DFT results

Calculations on Mg at the [11̄00](112̄2) STGB in hcp Ru (tilt axis [11̄00], boundary plane (112̄2)) (area per solute atom of 0.95 nm²) with DFT (PBEsol) (remark: only its sign in r2SCAN was checked against measurements) yield an effect of solute on work of separation, per solute atom, Rice-Wang (positive = cohesion-enhancing, negative = embrittling), ground-state solute site on either fracture surface of -1.86 eV. With LC-ωPBE-D3(BJ)/SMD//B3LYP-D4, we obtain for the Ti–N hydrolysis step in wet etching of surface-oxidized titanium nitride by aqueous acid (H₃O⁺ on the TiF₃-NH₂ cluster) (3 more waters included explicitly, 1 mol dm⁻³ etchant, proceeds by hydrolysis) (remark: this method missed its lab check; includes the metal's uptake of water; the metal may hold too few waters) a ΔGRC relative to isolated reactants (T = 25 °C) of -88.5 kJ mol⁻¹, a Gibbs energy of activation Δ‡G from separated reactants (titanium–nitrogen bond cleavage, T = 25 °C) of -20.2 kJ mol⁻¹ and a G_rel of the product complex (25 °C, reference: infinitely separated reactants) of -117.7 kJ mol⁻¹. With rev-vdW-DF2, we obtain for subsurface Cl_i in ScSi(010) (Sc termination) (c < a < b axes, Cl loading 1.7 atoms/nm², preferred subsurface site, 2.15–4.3 Å deep) (remark: metastable, as a structure with a displaced host atom lies over 1 eV lower) a frozen-host frequency of the lowest-lying of the three vibrational modes of the chlorine atom of 315 cm^-1, a Cl vib. freq. (fixed host, 2nd highest of 3 modes) of 319 cm^-1 and a highest of the three vibrational frequencies of Cl (host atoms fixed) of 337 cm^-1. With r2SCAN molecular dynamics, we obtain for the recoil ejection of SiF3 from the surface of Si(110):H (1 H per top Si) + 2.4 HF/nm² (5.433 eV center-of-mass recoil of SiF₃ along the outward normal, with its Si atom 0.95 Å below the highest atom and 1 Si-Si bond to the substrate, cell area 1.25 nm², T = 0 K, one trajectory) a kinetic energy of SiF₃ along the surface normal at t = 14.8 fs of 4.76 eV, a kinetic energy of SiF₃ along the surface normal at t = 31.3 fs of 3.66 eV, a kinetic energy of SiF₃ along the surface normal at t = 50.8 fs of 2.57 eV, a kinetic energy of SiF₃ along the surface normal at t = 73.3 fs of 1.65 eV and a kinetic energy of SiF₃ along the surface normal at t = 101.8 fs of 0.99 eV.